Computed values

Compound & Symmetry & Method & Remark & E$_{mix}$ (ref. Na$_{2}$GeTeO$_{6}$ and Li$_{2}$GeTeO$_{6}$, both R3) [meV/atom] \\
\hline
NaLiGeTeO$_{6}$ & R3 & PBEsol+D3(BJ) & doubtful: it includes the strain energy of another functional's geometry & 18.71 \\